{"formula": "the gas-phase dissociative ionization e⁻ + Zr(OMe)3(SMe) → Zr(OMe)3⁺ + SMe + 2 e⁻", "xc": "B2GP-PLYP-D3(BJ)//ωB97X-D3(BJ)", "remark": "not checked against measurements", "thermochemical threshold Eth(0 K) [eV]": 9.53}
{"formula": "gas-phase dissociative electron attachment e⁻ + Si(OH)(OEt) → Si(OEt)⁻ + OH", "xc": "r²SCAN-D4//ωB97X-D3(BJ)", "remark": "not checked against measurements", "thermochemical threshold Eth(0 K) [eV]": 4.54}
{"formula": "dissociative electron attachment to gas-phase ZnCl(OCH2CF3) yielding Cl⁻ and Zn(OCH2CF3)", "xc": "B2GP-PLYP-D3(BJ)//ωB97X-D3(BJ)", "remark": "not checked against measurements", "thermochemical threshold Eth(0 K) [eV]": 0.87}
{"formula": "the gas-phase dissociative electron attachment e⁻ + SiMeCl3 → SiMeCl2⁻ + Cl", "xc": "ωB97M-V//ωB97X-D3(BJ)", "remark": "not checked against measurements", "thermochemical threshold Eth(0 K) [eV]": 2.59}
{"formula": "gas-phase dissociative electron attachment e⁻ + TaO(OMe)3 → Ta(OMe)3⁻ + O", "xc": "ωB97M-V//ωB97X-D3(BJ)", "remark": "not checked against measurements", "thermochemical threshold Eth(0 K) [eV]": 8.19}
{"formula": "gas-phase dissociative electron attachment e⁻ + InMe2(AsH3) → InMe2⁻ + AsH3", "xc": "ωB97M-V//ωB97X-D3(BJ)", "remark": "not checked against measurements", "thermochemical threshold Eth(0 K) [eV]": -1.07}
{"formula": "dissociative electron attachment to gas-phase Re(OH)3 producing Re(OH)2⁻ and OH", "xc": "r²SCAN-D4//ωB97X-D3(BJ)", "remark": "not checked against measurements", "thermochemical threshold Eth(0 K) [eV]": 3.59}
{"formula": "dissociative electron attachment to gas-phase MoBr2(CO)3 yielding Br⁻ and MoBr(CO)3", "xc": "r²SCAN-D4//ωB97X-D3(BJ)", "remark": "not checked against measurements; a ground state's spin is unsure", "thermochemical threshold Eth(0 K) [eV]": -0.70}
{"formula": "dissociative electron attachment to gas-phase CoF2Cl yielding F⁻ and CoFCl", "xc": "PBE0-D3(BJ)//ωB97X-D3(BJ)", "remark": "not checked against measurements", "thermochemical threshold Eth(0 K) [eV]": -0.22}
{"formula": "the gas-phase ion-pair formation e⁻ + SiF2(OSiMe3) → SiF2⁻ + OSiMe3⁺ (rearranged) + e⁻", "xc": "r²SCAN-D4//ωB97X-D3(BJ)", "remark": "not checked against measurements", "thermochemical threshold Eth(0 K) [eV]": 9.49}
{"formula": "the gas-phase dissociative electron attachment e⁻ + AlF(NH2)2 → AlF(NH2)⁻ + NH2", "xc": "B2GP-PLYP-D3(BJ)//ωB97X-D3(BJ)", "remark": "not checked against measurements", "thermochemical threshold Eth(0 K) [eV]": 3.20}
{"formula": "gas-phase dissociative electron attachment e⁻ + Hnacnac → nacnac + H⁻", "case": "parent molecule: N,N'-dimethyl-2,4-pentanediimine (enamine), nacnac: the neutral radical of the N,N'-dimethyl-2,4-pentanediiminato ligand", "xc": "PBE0-D3(BJ)//ωB97X-D3(BJ)", "remark": "not checked against measurements", "thermochemical threshold Eth(0 K) [eV]": 3.22}